## NiGe2 (space group Fm-3m), (311) surface, 8.5 Å film
DFT-PBEsol results
density of electronic states g(E) within roughly 0.2 eV on either side of the Fermi level: 0.398 states/eV per atom

## stannite-type Cu2CdSiTe4
RS-DDH results
calculated widest band gap in the vicinity of the Fermi level: 1.048 eV
calculated occupied-unoccupied gap: 1.048 eV